First-principles data

an adatom of P on free-standing monolayer 2H-WS2
functional: HSE06
remark: the same atoms are lower as another defect; not checked against measurements
formation energy when neutral (from black P): 3.10 eV

interstitial vanadium inside the layer in free-standing monolayer 2H-WSe2
functional: HSE06
remark: the same atoms are lower as another defect; a hybrid suits the metal reservoir poorly; not checked against measurements
formation energy for charge state q = 0, with μ_V from body-centered cubic V: 3.05 eV

interstitial S inside the layer in free-standing monolayer 1T-HfS2
functional: r²SCAN+rVV10
remark: the same atoms are lower as another defect; depends on the cell's size; not checked against measurements
E_form of the neutral defect relative to bulk α-S: 3.94 eV
formation energy in charge state 0 with the chemical potentials at the Hf-rich limit: 6.55 eV
formation energy in charge state 0 with the chemical potentials at the S-rich limit: 3.94 eV

N on S's site in free-standing monolayer 2H-MoS2
functional: r²SCAN+rVV10
remark: not checked against measurements
zero-charge formation energy from gaseous N2 and α-S: 1.89 eV

N on an inner site of S in free-standing monolayer TiS3
functional: rev-vdW-DF2
remark: not checked against measurements
zero-charge formation energy from gaseous N2 and α-S: 2.31 eV

Se-site Br in free-standing 1T-ZrSe2 single layer
functional: r²SCAN+rVV10
remark: depends on the cell's size; not checked against measurements
E_f^0 referenced to solid bromine and solid selenium: -0.17 eV

free-standing 2H-MoSe2 monolayer with Br at the Se site
functional: rev-vdW-DF2
remark: a lower bound, as the guest's own compounds aren't counted; not checked against measurements
defect formation energy in the neutral charge state, Mo-rich limit, elemental solid Br reference: 0.52 eV
defect formation energy in the neutral charge state, Se-rich limit, elemental solid Br reference: 1.44 eV

double tellurium vacancy on adjacent sites of one atomic plane in suspended monolayer 2H-WTe2
functional: HSE06
remark: not checked against measurements
neutral defect formation energy relative to bulk Te: 5.08 eV
formation energy in charge state 0 with the chemical potentials at the W-rich limit: 4.69 eV
formation energy in charge state 0 with the chemical potentials at the Te-rich limit: 5.08 eV

Sn_Si in free-standing monolayer WSi2N4
functional: rev-vdW-DF2
remark: not checked against measurements
formation energy when neutral (from α-Sn and diamond-structure Si): 3.68 eV

O on B's site beside Cl on N's site in free-standing monolayer h-BN
functional: rev-vdW-DF2
remark: the same atoms are lower as another defect; depends on the cell's size; a lower bound, as the guest's own compounds aren't counted; not checked against measurements
neutral formation energy, B-rich, with O from O2 gas and Cl from Cl2 gas: 4.37 eV
neutral formation energy, N-rich, with O from O2 gas and Cl from Cl2 gas: 4.37 eV

Al on In's site in free-standing monolayer InSe
functional: HSE06
remark: not checked against measurements
formation energy when neutral (from fcc Al and solid In): -0.44 eV

NH_Se in free-standing monolayer 1T-PtSe2
functional: r²SCAN+rVV10
remark: a lower bound, as the guest's own compounds aren't counted; not checked against measurements
neutral formation energy, Pt-rich, with N from N2 gas and H from H2 gas: 0.74 eV
neutral formation energy, Se-rich, with N from N2 gas and H from H2 gas: 1.27 eV

Ti on Mo's site beside an adatom of H in free-standing monolayer 2H-MoTe2
functional: rev-vdW-DF2
remark: the same atoms are lower as another defect; not checked against measurements
formation energy when neutral (from hcp Ti, H2 gas and bcc Mo): 0.00 eV